Calculated properties

| crystal | space group | system | theory | remark | result |
|---|---|---|---|---|---|
| tetragonal molybdenum disilicide (MoSi2) | #139 | isolated 2.27 nm thick (110) slab, 10 atomic layers | PBEsol on rescaled r²SCAN geometries | - | g(E_F), electronic density of states per atom at the Fermi level 0.290 states/(eV atom) |
| NbP | I41md | free-standing 1.09 nm thick (112) film, 10 atomic layers, unlike faces with the top one Nb-terminated, with 3.4 H atoms/nm² adsorbed in an ordered layer on the top face | RPBE on rescaled r²SCAN geometries | functionals differ widely on its moments | Fermi-level DOS normalized per conductor atom 0.492 states/(eV atom) |
| cubic hafnium nitride (HfN) | #225 | free-standing [110] NW (diameter 1.05 nm), 24 atoms per repeat, as Hf12N12 | RPBE on rescaled r²SCAN geometries | - | g(E_F), electronic density of states per atom at the Fermi level 0.173 states/(eV atom) |
| tetragonal titanium trialuminide (Al3Ti) | #139 | free-standing [100] NW (diameter 1.58 nm), D022 structure, 48 atoms per repeat, as Al36Ti12 | DFT-r2SCAN | magnetic here, unlike the bulk, perhaps spuriously; functionals differ widely on its moments | g(E_F), electronic density of states per atom at the Fermi level 0.518 states/(eV atom) |